Calculated properties

Rb2Pd3Se4 [Fmmm]
functional: r2SCAN+rVV10, averaged at 300 K
average effective mass of holes: 1.54 mₑ

Be2P2S6 [C2/m]
functional: r2SCAN+rVV10, averaged at 300 K
average effective mass of holes: 0.61 mₑ

LiBa2AlS4 [P2_1/m]
functional: r2SCAN+rVV10, averaged at 300 K
average effective mass of holes: 0.96 mₑ

CaB3C4N [Pmm2]
functional: a calculation of effective masses (r2SCAN on HSE06's structure, without spin-orbit coupling)
average effective mass of holes: 0.41 mₑ
DOS effective mass of electrons mde: 1.22 mₑ
minimum directional electron effective mass: 0.18 mₑ
largest principal value of the conduction-band effective mass tensor: 2.00 mₑ
energy separation to the next conduction band at the CBM: 1.42 eV
valence-band DOS effective mass: 1.14 mₑ

Bi2OS2 [P4/nmm]
functional: r2SCAN+rVV10, averaged at 300 K
average effective mass of holes: 0.21 mₑ

NbS2Br2 [C2/m]
functional: r2SCAN+D4, averaged at 300 K
average effective mass of holes: 3.14 mₑ

SnGeO3 [P-31m]
functional: r2SCAN, averaged at 300 K
average effective mass of holes: 1.36 mₑ

Co2Si-type distrontium germanide
functional: r2SCAN+rVV10, averaged at 300 K
average effective mass of holes: 0.62 mₑ

tungsten dibromide dioxide [Cc]
functional: a calculation of effective masses (r2SCAN on HSE06+D3's structure, without spin-orbit coupling)
average effective mass of holes: 1.29 mₑ
DOS effective mass of electrons mde: 2.02 mₑ
minimum directional electron effective mass: 0.36 mₑ
energy separation to the next conduction band at the CBM: 0.36 eV
valence-band DOS effective mass: 3.98 mₑ
hole effective mass in the lightest direction: 0.66 mₑ

WMo2Te6 [P-6m2]
functional: a calculation of effective masses (r2SCAN on HSE06+D3's structure, without spin-orbit coupling)
average effective mass of holes: 0.77 mₑ
DOS effective mass of electrons mde: 1.77 mₑ
minimum directional electron effective mass: 0.52 mₑ
largest principal value of the conduction-band effective mass tensor: 0.64 mₑ
energy separation to the next conduction band at the CBM: 0.40 eV
valence-band DOS effective mass: 1.50 mₑ

ordered Mg0.5Cd0.5O [Pna2_1]
functional: r2SCAN, averaged at 300 K
average effective mass of holes: 6.49 mₑ

CaAl2SiO6 [P2_1/c]
functional: r2SCAN, averaged at 300 K
average effective mass of holes: 6.79 mₑ

BC2N [Pmm2]
functional: r2SCAN+D4, averaged at 300 K
average effective mass of holes: 0.36 mₑ

GaSnSbO6 [P312]
functional: a calculation of effective masses (r2SCAN on HSE06's structure, without spin-orbit coupling)
average effective mass of holes: 4.65 mₑ
DOS effective mass of electrons mde: 0.22 mₑ
minimum directional electron effective mass: 0.22 mₑ
largest principal value of the conduction-band effective mass tensor: 0.23 mₑ
energy separation to the next conduction band at the CBM: 5.00 eV
valence-band DOS effective mass: 25.70 mₑ

KTaTe2 [P-6m2]
functional: a calculation of effective masses (r2SCAN on HSE06+D3's structure, without spin-orbit coupling)
average effective mass of holes: 0.49 mₑ
DOS effective mass of electrons mde: 2.79 mₑ
minimum directional electron effective mass: 0.50 mₑ
largest principal value of the conduction-band effective mass tensor: 1.01 mₑ
energy separation to the next conduction band at the CBM: 1.05 eV
valence-band DOS effective mass: 1.29 mₑ

delafossite cuprous ferrite
functional: r2SCAN+U, averaged at 300 K
average effective mass of holes: 3.63 mₑ